Calculations on a substitutional Nb impurity at the Hf site (site 1 of 2) in Hf$_2$WTiO$_8$ (#6) (1-in-4 replacement) with GGA-PBEsol yield a DOS within ~0.4 eV of E$_F$ of 0.436 states/eV per atom, a spin polarization around the Fermi energy of 16.93 % and a net spin magnetic moment per cell of 1.476 μ_B.